Crystal  Symmetry  Method  Remark  Result
Au2Ag6Te3Se  R3, rhombohedral  PBEsol  -  polycrystalline shear modulus in the Voigt-Reuss-Hill approximation 12.04 GPa; isotropic Young's modulus in the Voigt–Reuss–Hill (VRH) scheme 33.89 GPa; maximum zone-centre phonon frequency ω_max of the modelled cell 198.4 1/cm; formation energy referenced to the R32 phases of Ag3AuSe2 and Ag3AuTe2 0.208 meV per atom; Poisson's ratio from the Hill-averaged bulk and shear moduli 0.407; aggregate compressional wave velocity VP 2.944 km s⁻¹
MoTa5  P4/mmm, tetragonal  EAM (force field)  -  polycrystalline shear modulus in the Voigt-Reuss-Hill approximation 72.22 GPa; isotropic Young's modulus in the Voigt–Reuss–Hill (VRH) scheme 193.4 GPa; single-crystal elastic constant C11 266.5 GPa; single-crystal elastic constant C12 165.1 GPa; single-crystal elastic constant C13 164.1 GPa; single-crystal elastic constant C33 279.3 GPa
Cd3ZnTe2S2  Pmm2  MACE-MPA-0 (machine-learned potential)  -  polycrystalline shear modulus in the Voigt-Reuss-Hill approximation 15.86 GPa; isotropic Young's modulus in the Voigt–Reuss–Hill (VRH) scheme 42.50 GPa; maximum zone-centre phonon frequency ω_max of the modelled cell 249.0 1/cm; formation energy referenced to the Pmm2 phases of Cd3ZnS4 and Cd3ZnTe4 36.71 meV per atom; Poisson's ratio from the Hill-averaged bulk and shear moduli 0.340; aggregate compressional wave velocity VP 3.577 km s⁻¹
GaBa2SbO6  Fm-3m, cubic  PET-OMAD-S (machine-learned potential)  -  polycrystalline shear modulus in the Voigt-Reuss-Hill approximation 87.67 GPa; isotropic Young's modulus in the Voigt–Reuss–Hill (VRH) scheme 219.0 GPa; single-crystal elastic constant C11 228.5 GPa; single-crystal elastic constant C12 104.0 GPa; single-crystal elastic constant C44 110.3 GPa; Poisson's ratio from the Hill-averaged bulk and shear moduli 0.249
SnFeMnTa  F-43m, cubic  PET-OMat-S (machine-learned potential)  -  polycrystalline shear modulus in the Voigt-Reuss-Hill approximation 114.6 GPa; isotropic Young's modulus in the Voigt–Reuss–Hill (VRH) scheme 292.4 GPa; single-crystal elastic constant C11 362.7 GPa; single-crystal elastic constant C12 143.9 GPa; single-crystal elastic constant C44 118.3 GPa; Poisson's ratio from the Hill-averaged bulk and shear moduli 0.275
BeNaP  P-6m2, hexagonal  PET-MAD-S 1.6 (machine-learned potential)  -  polycrystalline shear modulus in the Voigt-Reuss-Hill approximation 41.53 GPa; isotropic Young's modulus in the Voigt–Reuss–Hill (VRH) scheme 98.31 GPa; single-crystal elastic constant C11 186.3 GPa; single-crystal elastic constant C12 36.52 GPa; single-crystal elastic constant C13 2.55 GPa; single-crystal elastic constant C33 72.08 GPa
Cu5ZnAl2  Cmmm  SevenNet-l3i5 (machine-learned potential)  doubtful: it relaxed to a cell whose proportions differ from the given one's by over 8%  polycrystalline shear modulus in the Voigt-Reuss-Hill approximation 28.77 GPa; isotropic Young's modulus in the Voigt–Reuss–Hill (VRH) scheme 80.16 GPa; Poisson's ratio from the Hill-averaged bulk and shear moduli 0.393; aggregate compressional wave velocity VP 4.802 km s⁻¹; transverse elastic wave velocity in the polycrystal 2.015 km s⁻¹; Debye temperature from elastic constants 290.0 K
LaBa2SbO6  C2/m, monoclinic  PBEsol  -  polycrystalline shear modulus in the Voigt-Reuss-Hill approximation 40.48 GPa; isotropic Young's modulus in the Voigt–Reuss–Hill (VRH) scheme 109.7 GPa; Poisson's ratio from the Hill-averaged bulk and shear moduli 0.355; aggregate compressional wave velocity VP 5.231 km s⁻¹; transverse elastic wave velocity in the polycrystal 2.477 km s⁻¹
PbZrY  P4/nmm, tetragonal  SevenNet-0 (machine-learned potential)  -  polycrystalline shear modulus in the Voigt-Reuss-Hill approximation 11.81 GPa; isotropic Young's modulus in the Voigt–Reuss–Hill (VRH) scheme 33.58 GPa; single-crystal elastic constant C11 79.21 GPa; single-crystal elastic constant C12 75.19 GPa; single-crystal elastic constant C13 60.22 GPa; single-crystal elastic constant C33 90.76 GPa
Hf2PbBaO6  Imm2, orthorhombic  PET-OMAD-S (machine-learned potential)  -  polycrystalline shear modulus in the Voigt-Reuss-Hill approximation 75.77 GPa; isotropic Young's modulus in the Voigt–Reuss–Hill (VRH) scheme 192.8 GPa; Poisson's ratio from the Hill-averaged bulk and shear moduli 0.272; aggregate compressional wave velocity VP 5.097 km s⁻¹; transverse elastic wave velocity in the polycrystal 2.851 km s⁻¹; Debye temperature from elastic constants 390.1 K
KPO3  R3m, rhombohedral  SevenNet-0 (machine-learned potential)  -  polycrystalline shear modulus in the Voigt-Reuss-Hill approximation 3.94 GPa; isotropic Young's modulus in the Voigt–Reuss–Hill (VRH) scheme 10.59 GPa; single-crystal elastic constant C11 27.02 GPa; single-crystal elastic constant C12 9.63 GPa; single-crystal elastic constant C13 4.40 GPa; single-crystal elastic constant C33 16.39 GPa
Bi2Sr3  R-3, rhombohedral  PET-OMat-S (machine-learned potential)  -  polycrystalline shear modulus in the Voigt-Reuss-Hill approximation 15.14 GPa; isotropic Young's modulus in the Voigt–Reuss–Hill (VRH) scheme 37.81 GPa; single-crystal elastic constant C11 49.38 GPa; single-crystal elastic constant C12 19.08 GPa; single-crystal elastic constant C13 13.28 GPa; single-crystal elastic constant C33 38.46 GPa
Mg3HgSe4  P-43m  PET-OMAD-S (machine-learned potential)  -  polycrystalline shear modulus in the Voigt-Reuss-Hill approximation 12.19 GPa; isotropic Young's modulus in the Voigt–Reuss–Hill (VRH) scheme 33.64 GPa; maximum zone-centre phonon frequency ω_max of the modelled cell 286.8 1/cm; formation energy referenced to the F-43m phases of MgSe and HgSe 7.842 meV per atom; Poisson's ratio from the Hill-averaged bulk and shear moduli 0.380; aggregate compressional wave velocity VP 3.714 km s⁻¹
ordered In0.8Al0.2As  I-4m2, tetragonal  MACE-MPA-0+D3(BJ) (machine-learned potential)  -  polycrystalline shear modulus in the Voigt-Reuss-Hill approximation 23.18 GPa; isotropic Young's modulus in the Voigt–Reuss–Hill (VRH) scheme 61.89 GPa; single-crystal elastic constant C11 101.9 GPa; single-crystal elastic constant C12 30.24 GPa; single-crystal elastic constant C13 54.35 GPa; single-crystal elastic constant C33 80.41 GPa
ZrTaSi  I4/mmm  PET-OMAD-S (machine-learned potential)  -  polycrystalline shear modulus in the Voigt-Reuss-Hill approximation 53.63 GPa; isotropic Young's modulus in the Voigt–Reuss–Hill (VRH) scheme 143.8 GPa; energy relative to the P4/nmm phase -16.22 meV per atom; Poisson's ratio from the Hill-averaged bulk and shear moduli 0.341
In2Al2PBi3  P3m1  PBEsol  -  polycrystalline shear modulus in the Voigt-Reuss-Hill approximation 19.14 GPa; isotropic Young's modulus in the Voigt–Reuss–Hill (VRH) scheme 50.19 GPa; single-crystal elastic constant C11 70.49 GPa; single-crystal elastic constant C12 34.38 GPa; single-crystal elastic constant C13 25.00 GPa; single-crystal elastic constant C33 89.82 GPa
InSiP  R3m, rhombohedral  MACE-MPA-0 (machine-learned potential)  -  polycrystalline shear modulus in the Voigt-Reuss-Hill approximation 28.48 GPa; isotropic Young's modulus in the Voigt–Reuss–Hill (VRH) scheme 74.84 GPa; single-crystal elastic constant C11 105.5 GPa; single-crystal elastic constant C12 52.08 GPa; single-crystal elastic constant C13 39.83 GPa; single-crystal elastic constant C33 129.3 GPa
Fe2SiGe  P4/mmm  PET-OMat-S (machine-learned potential)  -  polycrystalline shear modulus in the Voigt-Reuss-Hill approximation 91.10 GPa; isotropic Young's modulus in the Voigt–Reuss–Hill (VRH) scheme 238.9 GPa; single-crystal elastic constant C11 326.7 GPa; single-crystal elastic constant C12 174.6 GPa; single-crystal elastic constant C13 130.8 GPa; single-crystal elastic constant C33 373.6 GPa
AgAuZr2  Pmmm, orthorhombic  PET-OMat-S (machine-learned potential)  doubtful: it relaxed to a cell whose proportions differ from the given one's by over 8%  polycrystalline shear modulus in the Voigt-Reuss-Hill approximation 30.45 GPa; isotropic Young's modulus in the Voigt–Reuss–Hill (VRH) scheme 83.44 GPa; Poisson's ratio from the Hill-averaged bulk and shear moduli 0.370; aggregate compressional wave velocity VP 3.813 km s⁻¹; transverse elastic wave velocity in the polycrystal 1.732 km s⁻¹; Debye temperature from elastic constants 214.4 K
ZnMgSi2Sb4  I-4, tetragonal  PET-OMAD-S (machine-learned potential)  -  polycrystalline shear modulus in the Voigt-Reuss-Hill approximation 23.46 GPa; isotropic Young's modulus in the Voigt–Reuss–Hill (VRH) scheme 60.81 GPa; single-crystal elastic constant C11 71.60 GPa; single-crystal elastic constant C12 38.85 GPa; single-crystal elastic constant C13 39.73 GPa; single-crystal elastic constant C33 67.11 GPa
TaIrO4  I41md, tetragonal  SevenNet-l3i5 (machine-learned potential)  -  polycrystalline shear modulus in the Voigt-Reuss-Hill approximation 71.69 GPa; isotropic Young's modulus in the Voigt–Reuss–Hill (VRH) scheme 196.2 GPa; single-crystal elastic constant C11 473.5 GPa; single-crystal elastic constant C12 56.11 GPa; single-crystal elastic constant C13 208.5 GPa; single-crystal elastic constant C33 345.5 GPa
Y2Cl2IBr3  P1, triclinic  PET-OMat-S+D3(BJ) (machine-learned potential)  -  polycrystalline shear modulus in the Voigt-Reuss-Hill approximation 5.03 GPa; isotropic Young's modulus in the Voigt–Reuss–Hill (VRH) scheme 12.97 GPa; maximum zone-centre phonon frequency ω_max of the modelled cell 255.0 1/cm; formation energy referenced to the C2/m phases of YClBr2 and YClI2 2.630 meV per atom; Poisson's ratio from the Hill-averaged bulk and shear moduli 0.288
Mg5AgLa  P4/mmm, tetragonal  PET-OMAD-S (machine-learned potential)  -  polycrystalline shear modulus in the Voigt-Reuss-Hill approximation 20.16 GPa; isotropic Young's modulus in the Voigt–Reuss–Hill (VRH) scheme 51.52 GPa; single-crystal elastic constant C11 58.92 GPa; single-crystal elastic constant C12 27.81 GPa; single-crystal elastic constant C13 26.79 GPa; single-crystal elastic constant C33 67.71 GPa
ordered Sn0.1Si0.5Ge0.4  Imm2, orthorhombic  PET-OMAD-S (machine-learned potential)  -  polycrystalline shear modulus in the Voigt-Reuss-Hill approximation 42.59 GPa; isotropic Young's modulus in the Voigt–Reuss–Hill (VRH) scheme 106.7 GPa; maximum zone-centre phonon frequency ω_max of the modelled cell 395.5 1/cm; formation energy referenced to the Imm2 phases of SnGe9 and SnSi9 16.68 meV per atom; Poisson's ratio from the Hill-averaged bulk and shear moduli 0.252; Vickers hardness HV from an empirical formula 6.431 GPa